Simulation summary

Zn₂SnO₄ (P₄₁₂₂) with Sb replacing 6.25% of the Zn atoms, i.e. 1.5×10²¹ Sb atoms per cm³, periodic array of neutral dopants, site beside 4 O, at the undoped r2SCAN lattice, a competing form, moved to the site beside 6 O, site symmetry 2 / r²SCAN (remark: not checked against measurements) / ΔE relative to the preferred form with site symmetry 2: 0.40 eV / average first-shell distance around antimony: 2.271 angstrom / d_min(Sb–NN): 2.113 angstrom / maximum nearest-neighbour distance of Sb: 2.438 angstrom / displacement of the Sb atom from its ideal lattice site: 0.06 angstrom